## h-boron nitride [P63/mmc], C(B)–v(B), lattice parameters fixed at measured values, defect charge -1, total spin 1/2, approximate point group Cs
HSE06 results
total spin population on the B atoms: 0.01 electrons
total spin population on the C atoms: 0.00 electrons
total spin population on the N atoms: 0.99 electrons